Calculated properties

When BeZnSi$_2$As$_4$ (I$\bar{4}$) is calculated with r2SCAN shifted to the HSE06 gap, the index of refraction at 589 nm for light polarized perpendicular to the c-axis is 3.53 and the RI at 589 nm (along c) is 3.57.